Computed values

r2SCAN meta-GGA predicts that a (10-1) slab of Ti6C5 (C2/m, no. 12) has a work function φ of 3.9 eV.
r2SCAN+rVV10 gives the (10-10) surface of AlZr3N2 (P63/mmc) a work function φ of 3.4 eV.
r2SCAN+rVV10 predicts that a (023) slab of Hf4GeC2 (Cmcm, no. 63) has a work function φ of 3.7 eV.
r2SCAN meta-GGA predicts that a (211) slab of AlZn2Hf (P4/mmm, no. 123) has a work function φ of 4.0 eV.
r2SCAN meta-GGA predicts that the (11-1) surface of LiCu2As2 (C2/m) has a work function φ of 4.0 eV.
r2SCAN meta-GGA predicts that the (10-11) surface of Mg3In (R-3m) has a work function φ of 3.9 eV.
r2SCAN meta-GGA gives the (100) surface of Tm3ZnN (Pnma) a work function φ of 2.6 eV.
r2SCAN meta-GGA predicts that a (201) slab of TiZr4HfSi4 (P4/m, no. 83) has a work function φ of 4.1 eV.
r2SCAN+rVV10 gives a (001) slab of Ti2ZrO (Cmmm, no. 65) a work function φ of 3.8 eV.
r2SCAN meta-GGA predicts that a (100) slab of AlCo2Sc6 (Immm, no. 71) has a work function φ of 2.9 eV.
r2SCAN meta-GGA gives a (011) slab of In3Rh4Nd2 (Cmce, no. 64) a work function φ of 3.8 eV.
r2SCAN meta-GGA gives the (131) surface of NdNiGe2 (Cmcm) (no spin) a work function φ of 3.9 eV.